Calculated properties

## (111) face of bare iridium, ordered monolayer of the thiol C2H6S (R-SH → RS* + ½ H2, R = ethyl), areal density 4.49 nm⁻², 2-molecule supercell
r2SCAN+rVV10 on rev-vdW-DF2 geometries results
remark: this kind of calculation missed its lab check; such changes were mostly too negative
change in work function on coating: -2.10 eV

## (111) face of bare platinum, ordered monolayer of the phosphonic acid C7H9O3P (R-PO(OH)2 → RPO3H* + ½ H2, R = benzyl), areal density 5 nm⁻², 2-molecule supercell
rev-vdW-DF2 results
remark: this kind of calculation missed its lab check; such changes were mostly too negative
change in work function on coating: -1.92 eV